| crystal | symmetry | case | method | remark | result | measured |
|---|---|---|---|---|---|---|
| L10 PdPt | P4/mmm | - | LDA | - | average volume per atom 14 Å3/atom | - |
| zircon-type ScPO4(110) | I41/amd | 4.7 Å film | r²SCAN | doubtful: it includes the strain energy of another functional's geometry | surface energy γ 1.0 J/m² | - |
| ordered Hf0.25Zr0.75O2 | I-42m | neutral interstitial Zr, 24-atom cell | GGA-PBEsol | - | maximum host-atom displacement Δr_max 0.261 Å | - |
| HfSiTe | P4/nmm | (100) surface, 9.1 Å film | GGA-PBE | - | work function φ 4.2 eV | - |
| Ni3S2 | R32 | (10-11) surface, 4.1 Å film | GGA-PBE | - | surface energy γ 0.7 J/m² | - |
| zincblende GaP(110) | F-43m | 3.8 Å film | r²SCAN | - | ionisation energy 5.8 eV | ionisation energy 5.98 eV (single crystal, (110) face, 1x1 surface) |
| ordered Cd0.5Hg0.5S0.5Se0.5 | P3m1 | - | vdW-DF-cx | doubtful: it includes the strain energy of another functional's geometry | formation energy from the elements -0.4 eV atom⁻¹ | - |
| TiCu6Ni | Pmm2 | - | r²SCAN | - | average volume per atom 12 Å3/atom | - |
| HfGeSi4N8 | I-4 | - | MACE-MPA-0 (machine-learned potential) | doubtful: the cell and its end members may not have kept one structure | E_mix (ref. GeSi2N4 and HfSi2N4, both I-42d) 46.38 meV/atom | - |
| Al | Fm-3m | (001) surface, 8.0 Å film | GGA-PBEsol | - | work function φ 4.3 eV | work function 4.41 eV (fcc, (001) face) |
| InGa5P2As4 | Pm | neutral As-on-Ga antisite defect (site 5 of 5), 24-atom cell, from the pure elements | PET-OMAD-S (machine-learned potential) | - | formation enthalpy 1.8 eV | - |
| BiSbSe2Te | - | 2D sheet | HSE06@PBE | - | ionisation energy 5.8 eV | - |
| Al10InGaN12 | C2/m | - | GGA-PBEsol | - | density ρ 4.911 g cm⁻³; mean distance to the closest neighbouring atom 1.998 Å; cell length a 9.668 Å; unit-cell parameter b 8.754 Å; c-axis lattice parameter 5.050 Å; β (conventional cell) 100.0 ° | - |
| BiAsF10 | P4/m | - | PBE+D3(BJ) | - | formation energy from the elements -1.9 eV atom⁻¹ | - |
| GaAlNP | R3m | - | GGA-PBE | - | polycrystalline shear modulus in the Voigt-Reuss-Hill approximation 50.77 GPa; E_VRH 130.4 GPa; elastic stiffness constant C11 160.4 GPa; elastic stiffness constant C12 68.25 GPa; elastic stiffness constant C13 52.86 GPa; elastic stiffness constant C33 248.4 GPa | - |
| Ir7Pt | P-1 | Ga incorporated on the Pt sublattice, 1 in 4 | GGA-PBE | - | substitution energy E_sub -0.8 eV | - |